Simulation summary

Within a mean-field microkinetic model on optB88-vdW//rev-vdW-DF2 (worse than guessing on published processes), thermal ALD of iridium on the Ir(111) surface from sequential doses of (methylcyclopentadienyl)(1,3-cyclohexadiene)iridium(I) and N2H4 (doses: 10 Pa for 2 s then 100 Pa for 10 s, with 5 s purges, chd: 1,3-cyclohexadiene) (remark: this model missed its lab check; the model has no sink for the precursor's carbon, so any that stays limits growth; no growth of Ir, with solid C favoured; that may be false, as this functional puts deposition too far uphill; not yet steady) is found to have a net GPC (Ir, 100 °C) of 0.00 atoms/nm².